{"formula": "Cl6CsInPb", "sg": "P312, trigonal", "case": "tin on the indium site, 25% Sn", "xc": "r2SCAN", "net spin magnetic moment per cell [μB]": 1, "maximum local spin moment [μB]": 0.307}
{"formula": "rhombohedral Al4C3", "sg": "R-3m", "case": "Na substituting for Al (1-fold site), 2.78% Na", "xc": "r²SCANh", "remark": "doubtful", "net spin magnetic moment per cell [μB]": 1.991}
{"formula": "YFeGe2", "sg": "R-3m", "case": "neutral Y vacancy, 32-atom cell", "xc": "optB86b-vdW", "remark": "not the ground state; doubtful", "net spin magnetic moment per cell [μB]": 11.42}
{"formula": "AlMnS4Sc", "sg": "Imma, orthorhombic", "case": "neutral scandium-on-manganese antisite defect, 28-atom cell", "xc": "SCAN+rVV10", "remark": "doubtful: the moment doesn't fit the electron count, so bands are partly filled on this k-mesh", "net spin magnetic moment per cell [μB]": 4.801, "maximum local spin moment [μB]": 4.378}
{"formula": "Rb2KMnF6", "sg": "I4/m", "case": "S substituting for F (4-fold site), 1 in 18", "xc": "PBEsol", "net spin magnetic moment per cell [μB]": 11, "maximum local spin moment [μB]": 3.320}
{"formula": "Mg4O7Zn3", "sg": "Imm2, orthorhombic", "case": "nitrogen on the oxygen site (site 4 of 7), 2.86% N", "xc": "r²SCAN+D3(BJ)-ATM", "net spin magnetic moment per cell [μB]": 1, "maximum local spin moment [μB]": 0.431}
{"formula": "Br2ISc", "sg": "C2/m, monoclinic", "case": "zirconium on the scandium site, 1 in 8", "xc": "PBEsol+SOC", "net spin magnetic moment per cell [μB]": 0.999, "maximum local spin moment [μB]": 0.460, "largest single-atom μ_orb (magnitude) [μB]": 0.089}
{"formula": "Cs2HSbSn", "sg": "P-1, triclinic", "case": "neutral copper interstitial defect, 30-atom cell", "xc": "r²SCAN+D3(BJ)-ATM", "net spin magnetic moment per cell [μB]": 1, "maximum local spin moment [μB]": 0.178}
{"formula": "rock salt SSr", "case": "neutral hydrogen interstitial defect, 32-atom cell", "xc": "PBEsol+D3(BJ)", "net spin magnetic moment per cell [μB]": 1, "maximum local spin moment [μB]": 0.203}
{"formula": "C2N4SrZn", "sg": "P2_1/m, monoclinic", "case": "neutral zinc vacancy, 32-atom cell", "xc": "LDA", "remark": "doubtful: the moment doesn't fit the electron count, so bands are partly filled on this k-mesh", "net spin magnetic moment per cell [μB]": 0.824, "maximum local spin moment [μB]": 0.188}
{"formula": "ZnS", "sg": "Cm", "case": "C substituting for S (site 4 of 5), 1 in 20", "xc": "r2SCAN", "remark": "doubtful: the moment doesn't fit the electron count, so bands are partly filled on this k-mesh", "net spin magnetic moment per cell [μB]": 1.778, "maximum local spin moment [μB]": 0.766}
{"formula": "MgZn2O3", "sg": "Amm2", "case": "neutral Mg vacancy (site 2 of 2), 24-atom cell", "xc": "MS-PBEl", "net spin magnetic moment per cell [μB]": 1.999, "maximum local spin moment [μB]": 0.387}
{"formula": "AsBrCd3Cl2", "sg": "Pm, monoclinic", "case": "neutral chlorine vacancy (2-fold site), 28-atom cell", "xc": "LDA", "remark": "doubtful: a missing or small moment may come from starting with too little spin, or none", "net spin magnetic moment per cell [μB]": 0.000, "maximum local spin moment [μB]": 0.000}
{"formula": "O5Sr3Ti", "sg": "I4/mcm, tetragonal", "case": "rubidium on the strontium site (10-fold site), 1 in 12", "xc": "PBEsol", "net spin magnetic moment per cell [μB]": 1, "maximum local spin moment [μB]": 0.253}
{"formula": "hexagonal perovskite Ba3CaO9Ru2", "case": "neutral native calcium interstitial, 30-atom cell", "xc": "r²SCAN+D3(BJ)-ATM", "remark": "not the ground state; doubtful: a missing or small moment may come from starting with too little spin, or none", "net spin magnetic moment per cell [μB]": 6, "maximum local spin moment [μB]": 1.216}
{"formula": "BiN2SbSr6", "sg": "Fm-3m, cubic", "case": "neutral nitrogen vacancy, 30-atom cell", "xc": "r2SCAN", "remark": "doubtful", "net spin magnetic moment per cell [μB]": 0.186, "maximum local spin moment [μB]": 0.004}
{"formula": "BrH4ILi2O2", "sg": "Pmm2, orthorhombic", "case": "nitrogen on the oxygen site (site 1 of 2), 1 in 8", "xc": "PBEsol", "net spin magnetic moment per cell [μB]": 1}
{"formula": "Li2OsCl6", "sg": "R-3", "case": "Mn substituting for Li, 1 in 8", "xc": "HSE06", "net spin magnetic moment per cell [μB]": 12, "maximum local spin moment [μB]": 4.567}
{"formula": "double perovskite Cl6Cs2NaSb", "case": "neutral lithium interstitial defect, 30-atom cell", "xc": "r²SCAN+D3(BJ)-ATM", "net spin magnetic moment per cell [μB]": 1, "maximum local spin moment [μB]": 0.353}
{"formula": "NaTbS2", "sg": "R-3m", "case": "neutral Tb vacancy, 28-atom cell", "xc": "HLE17", "remark": "doubtful", "net spin magnetic moment per cell [μB]": 38.86, "maximum local spin moment [μB]": 5.514}
{"formula": "half-Heusler GePtTi", "sg": "F-43m, cubic", "case": "lutetium on the platinum site, 25% Lu", "xc": "HLE16", "remark": "doubtful: the cell's symmetry or starting geometry may have kept it from a lower structure", "net spin magnetic moment per cell [μB]": 1, "maximum local spin moment [μB]": 0.203}
{"formula": "Cl3KMg", "sg": "P4/mbm, tetragonal", "case": "selenium on the chlorine site (4-fold site), 1 in 24", "xc": "vdW-DF-cx", "net spin magnetic moment per cell [μB]": 1, "maximum local spin moment [μB]": 0.819}
{"formula": "FeIr3", "sg": "P4/mmm, tetragonal", "case": "antimony on the iridium site (site 2 of 2), 1 in 24", "xc": "PBEsol", "remark": "doubtful", "net spin magnetic moment per cell [μB]": 0.562}
{"formula": "wurtz-kesterite Li2S4SnZn", "case": "gold on the zinc site, 25% Au", "xc": "r2SCAN", "net spin magnetic moment per cell [μB]": 1, "maximum local spin moment [μB]": 0.281}